DFT results

* BiBrO2Sr in Cmcm, no. 63: r2SCAN meta-GGA electron effective mass along the c axis 0.41 mₑ, electron m* (∥ a) 0.50 mₑ, electron m* (∥ b) 3.3 mₑ
* FeZn in I4/mmm, no. 139: r2SCAN meta-GGA atomic volume 12.6 Å³ per atom
* K3Np2S6Zr in C2/m, no. 12: r2SCAN+rVV10 magnitude of the Np spin magnetic moment with spin-orbit coupling 3.50 μ_B, magnitude of the Zr spin magnetic moment with spin-orbit coupling 0.39 μ_B
* LiS6Tl3Zr2 in C2/m, no. 12: r2SCAN meta-GGA electron density-of-states effective mass 3.6 mₑ, effective conduction band density of states (300 K) 1.7e+20 cm⁻³, gap to the next-higher conduction band 0.04 eV, hole effective mass m_h* 0.34 mₑ, effective hole mass for density of states calculations 0.43 mₑ, N_v at 300 K 7e+18 cm⁻³
* C22H24N6O12Zn2 in P-1, no. 2: r2SCAN+rVV10 Pugh's ratio B/G 2.35, speed of longitudinal sound waves 4.46 km s⁻¹, transverse wave speed c_T 2.33 km s⁻¹, mean acoustic wave velocity 2.60 km s⁻¹, Debye temperature 371 K, κ_ph,min 1.2 W m-1 K-1
* Mo2Rh in I4/mmm, no. 139: r2SCAN meta-GGA hyperbolic bandwidth 0.00 eV, average interband ε₂ between 800 and 2500 nm 54
* ordered Ga0.5Al0.5Sb in I-42d, no. 122: r2SCAN+rVV10 electron effective mass m* 0.17 mₑ
* ScRh3Si7 in R-3c: r2SCAN meta-GGA absorption cross section per unit volume of a small sphere in water from 400 to 700 nm 8.0 μm²/μm³, absorption cross section per unit volume of a small sphere in water from 700 to 1350 nm 2.7 μm²/μm³
* Cs3Cu8Se6 in C2/m: r2SCAN meta-GGA avg. Bader charge (Cs) 0.77 e, avg. Bader charge (Cu) 0.35 e, avg. Bader charge (Se) -0.84 e
* Bi2MnTe4 in R-3m, no. 166: r2SCAN+rVV10 centre of gravity of the occupied Te 5s states with respect to the top of the valence band -10.96 eV, per-atom electron population of the occupied Te(5p) states 4.5, centre of gravity of the occupied Te 5p states with respect to the top of the valence band -2.55 eV
* Cs2Mg2S3 in C2/m: r2SCAN+rVV10 m_e* (13° from [100]) 0.30 mₑ, electron m* (∥ b) 0.34 mₑ, m_e* (13° from c*) 0.42 mₑ
* NbSe2ICl in P-1: r2SCAN+rVV10 I quadrupolar coupling constant C_Q (absolute value) 692 MHz, highest NQR transition frequency for I 193 MHz, chlorine electric field gradient (V_zz) 11.8 ×10²¹ V/m², chlorine electric field gradient (EFG) asymmetry parameter 0.85, Cl quadrupolar coupling constant C_Q (absolute value) 23.3 MHz, highest NQR transition frequency for Cl 13.0 MHz
* CeI6Rb2 in P21/c, no. 14: r2SCAN+rVV10 per-atom electron population of the occupied Rb(4p) states 6.0, centre of gravity of the occupied Rb 4p states with respect to the top of the valence band -9.71 eV, per-atom electron population of the occupied Ce(5d) states 2.1, per-atom electron population of the occupied Ce(4f) states 1.1, centre of gravity of the occupied Ce 4f states with respect to the top of the valence band -0.46 eV, per-atom electron population of the occupied I(5p) states 5.3
* NScZr in P-6m2, no. 187: r2SCAN meta-GGA imaginary dielectric function ε_2 (interband only) at 3 eV 11, imaginary dielectric function ε_2 (interband only) at 5 eV 5.2
* BiF8KSn2 in P2/m, no. 10: r2SCAN+rVV10 formation energy per atom -2.58 eV per atom
* BeRbTe3Ti in P21/m, no. 11: r2SCAN+rVV10 calculated band gap including spin-orbit coupling 0.00 eV
* In3Ir2 in P-3m1, no. 164: r2SCAN meta-GGA stiffness coefficient c11 218 GPa, stiffness coefficient c12 119 GPa, stiffness coefficient c13 101 GPa, stiffness coefficient c33 273 GPa, stiffness coefficient c44 49.3 GPa, stiffness coefficient c14 -5.6 GPa
* MgZr in P-3m1, no. 164: r2SCAN meta-GGA plasma energy 3.48 eV, rms Fermi velocity ⟨v_F²⟩^(1/2) 4.41 ×10⁵ m/s, bulk resistivity × electron mean free path 20.0 ×10⁻¹⁶ Ω m², smallest principal plasma frequency 3.03 eV, maximum Drude plasma frequency 3.68 eV, product of resistivity and electron mean free path along the most favourable axis 17.2 ×10⁻¹⁶ Ω m²
* CdCs2P2Rb2 in R-3m, no. 166: r2SCAN+rVV10 splitting of the top two valence bands 0.30 eV
* SrV6O11 in P21/m: r2SCAN+U pressure coefficient of the band gap dE_g/dP -14.0 meV/GPa, calculated band-gap deformation potential dE_g/d ln V 2.72 eV, calculated rate of change of the minimum vertical gap with the natural logarithm of volume 2.72 eV, normalized volume derivative of the magnetic moment, (V/M)(dM/dV) 0.27, B 194 GPa
* Ca3Mg4 in P63/m: r2SCAN meta-GGA imaginary dielectric function ε_2 (interband only) at 3 eV 3.1, imaginary dielectric function ε_2 (interband only) at 5 eV 2.7
* GePd4Sb3Sr2 in P-4m2, no. 115: r2SCAN meta-GGA avg. Bader charge (Sr) 1.43 e, avg. Bader charge (Pd) -0.66 e, avg. Bader charge (Ge) -0.02 e, avg. Bader charge (Sb) -0.07 e
* Li2BaZrF8 in I-4: r2SCAN meta-GGA in-plane (ab) hole effective mass 9.4 mₑ, m*_h,∥c 6.1 mₑ
* Ga3GeRh2Sc3 in P-62m, no. 189: r2SCAN meta-GGA atomic volume 17.2 Å³ per atom
* Pd2RhY3 in P4/mmm, no. 123: r2SCAN meta-GGA plasma energy 5.63 eV, rms Fermi velocity ⟨v_F²⟩^(1/2) 6.50 ×10⁵ m/s, bulk resistivity × electron mean free path 11.0 ×10⁻¹⁶ Ω m², smallest principal plasma frequency 5.60 eV, maximum Drude plasma frequency 5.68 eV, product of resistivity and electron mean free path along the most favourable axis 10.5 ×10⁻¹⁶ Ω m²
* CaCu2O3 in Pmmn, no. 59: r2SCAN meta-GGA Pugh's ratio B/G 2.37, speed of longitudinal sound waves 4.86 km s⁻¹, transverse wave speed c_T 2.53 km s⁻¹, mean acoustic wave velocity 2.83 km s⁻¹, Debye temperature 366 K, κ_ph,min 1.0 W m-1 K-1
* Ba2GaPd3 in Cmcm, no. 63: r2SCAN meta-GGA Fermi-level DOS projected onto Ba 5d orbitals (per eV per Ba atom) 0.39, Fermi-level DOS projected onto Pd 4d orbitals (per eV per Pd atom) 0.10, Fermi-level DOS projected onto Ga 4s orbitals (per eV per Ga atom) 0.12, Fermi-level DOS projected onto Ga 4p orbitals (per eV per Ga atom) 0.41
* CsCeCu2As2 in P-3m1: r2SCAN meta-GGA formation energy per atom -0.78 eV per atom
* β-Sr2SiO4 in P21/c: r2SCAN meta-GGA Pugh's ratio B/G 1.84, speed of longitudinal sound waves 5.90 km s⁻¹, transverse wave speed c_T 3.31 km s⁻¹, mean acoustic wave velocity 3.69 km s⁻¹, Debye temperature 456 K, κ_ph,min 1.2 W m-1 K-1
* Al2Am6S14Si in P3, no. 143: r2SCAN meta-GGA per-atom electron population of the occupied Al(3p) states 1.6, per-atom electron population of the occupied Am(6d) states 1.9, per-atom electron population of the occupied Am(5f) states 6.4, centre of gravity of the occupied Am 5f states with respect to the top of the valence band -0.88 eV, per-atom electron population of the occupied Si(3p) states 2.1, per-atom electron population of the occupied S(3p) states 4.6
* Pr(SO4)Cl in P21/c: r2SCAN meta-GGA electron effective mass m* 1.50 mₑ
* palladseite (Pd17Se15): r2SCAN meta-GGA real relative permittivity (n² − k²) at 633 nm 4.7, imaginary part of the dielectric function at 633 nm 16